crystal; space group; system; theory; remark; result; observed
MnAl; Pm-3m; -1% biaxial strain in the (111) plane; HSE; -; "density of electronic states g(E) within roughly 0.2 eV on either side of the Fermi level 0.314 states/eV per atom; spin polarization near the Fermi level -54.83 %; maximum site-projected spin moment 3.885 μB; average in-plane stress (tensile positive) -2.882 GPa"; unstrained MnAl (τ, P4/mmm): ordered moment 1.94 μB (for Mn)
Nb4AsP3; Pmm2, #25; -; LAK; -; density of electronic states g(E) within roughly 0.2 eV on either side of the Fermi level 0.112 states/eV per atom; -
NbTi3N4; Pmmm; on the lattice of HfTi3N4; r2SCAN+SOC; -; density of electronic states g(E) within roughly 0.2 eV on either side of the Fermi level 0.417 states/eV per atom; -
PbGe8C; R3m, #160; -; r2SCAN+rVV10; doubtful; density of electronic states g(E) within roughly 0.2 eV on either side of the Fermi level 0.079 states/eV per atom; -
Ag5Cu3; P4/mmm, #123; under uniaxial strain of -1.5% in the [110] direction; rMS-RPBEl; -; density of electronic states g(E) within roughly 0.2 eV on either side of the Fermi level 0.271 states/eV per atom; -
MgCoGa; I4mm; -; HSE; -; "density of electronic states g(E) within roughly 0.2 eV on either side of the Fermi level 0.182 states/eV per atom; spin polarization near the Fermi level -20.12 %; maximum site-projected spin moment 1.733 μB"; -
ZnLaScCd; F-43m, #216; -; HSE; -; "density of electronic states g(E) within roughly 0.2 eV on either side of the Fermi level 0.840 states/eV per atom; ⟨vF⟩ 3.803 10⁵ m/s"; -
Ca6PtAg; Amm2, #38; under uniaxial strain of +1.5% in the [010] direction; TM; -; density of electronic states g(E) within roughly 0.2 eV on either side of the Fermi level 0.748 states/eV per atom; -
Nb2MoAl; Ama2, #40; at the lattice parameters of W2MoAl; r²SCAN; -; density of electronic states g(E) within roughly 0.2 eV on either side of the Fermi level 1.045 states/eV per atom; -
HfCu2Al; Fm-3m; on the lattice of TiCu2Al; LDA; -; "density of electronic states g(E) within roughly 0.2 eV on either side of the Fermi level 0.272 states/eV per atom; ⟨vF⟩ 8.048 10⁵ m/s"; -
CsCl-type ruthenium monosilicide; -; -3.6% strain along [111], no Poisson relaxation; MS2; -; density of electronic states g(E) within roughly 0.2 eV on either side of the Fermi level 0.101 states/eV per atom; -
Pd2Au; Immm; -; r2SCAN+SOC; -; "density of electronic states g(E) within roughly 0.2 eV on either side of the Fermi level 1.260 states/eV per atom; ⟨vF⟩ 2.946 10⁵ m/s; structural energy difference relative to the I4/mmm form -9.19 meV/atom"; -
Mn3Al; Fm-3m, #225; -; HSE; not the ground state; "density of electronic states g(E) within roughly 0.2 eV on either side of the Fermi level 0.484 states/eV per atom; spin polarization near the Fermi level -53.72 %; maximum site-projected spin moment 4.333 μB"; -
Hf2InN; R-3m, #166; -; HSE; -; "density of electronic states g(E) within roughly 0.2 eV on either side of the Fermi level 0.315 states/eV per atom; ⟨vF⟩ 5.375 10⁵ m/s"; -
CaIn2SiGe; C2/m; -; LDA; -; density of electronic states g(E) within roughly 0.2 eV on either side of the Fermi level 0.151 states/eV per atom; -
MnP-type PdSi; Pnma; -; optB88-vdW; -; density of electronic states g(E) within roughly 0.2 eV on either side of the Fermi level 0.287 states/eV per atom; -
AuSnSb2; Cmmm, #65; at a pressure of 1 GPa; TM; -; "density of electronic states g(E) within roughly 0.2 eV on either side of the Fermi level 0.438 states/eV per atom; ⟨vF⟩ 9.439 10⁵ m/s"; -
KNaTl2Si2; P4mm, #99; -; r²SCAN; doubtful; density of electronic states g(E) within roughly 0.2 eV on either side of the Fermi level 0.251 states/eV per atom; -
TiTe2; P63mc; -; r2SCAN+rVV10; -; density of electronic states g(E) within roughly 0.2 eV on either side of the Fermi level 0.436 states/eV per atom; -
YOs2P2; I4/mmm; -; GGA-PBEsol; -; "density of electronic states g(E) within roughly 0.2 eV on either side of the Fermi level 0.336 states/eV per atom; G_VRH 113.2 GPa; polycrystalline Young's modulus (Hill) 284.5 GPa; stiffness matrix element C11 381.4 GPa; stiffness matrix element C12 146.9 GPa; stiffness matrix element C13 106.2 GPa"; -
YHfZr; P3m1, #156; -; r²SCAN; -; "density of electronic states g(E) within roughly 0.2 eV on either side of the Fermi level 1.498 states/eV per atom; ⟨vF⟩ 2.797 10⁵ m/s; ħω_p (directional average) 3.960 eV; ħω_p,ab 3.989 eV; unscreened plasma frequency along c 3.900 eV; directionally averaged resistivity–mean free path product 10.80 10⁻¹⁶ Ω m²"; -
Ti2GeSSe5; P3m1; -; r²SCAN; -; density of electronic states g(E) within roughly 0.2 eV on either side of the Fermi level 0.161 states/eV per atom; -
PrAuSi; P6_3mc, #186; -; r²SCAN; -; "density of electronic states g(E) within roughly 0.2 eV on either side of the Fermi level 0.890 states/eV per atom; spin polarization near the Fermi level 80.16 %; maximum site-projected spin moment 2.133 μB"; -
211 MAX phase vanadium aluminum carbide; -; -; HSE; -; density of electronic states g(E) within roughly 0.2 eV on either side of the Fermi level 0.420 states/eV per atom; -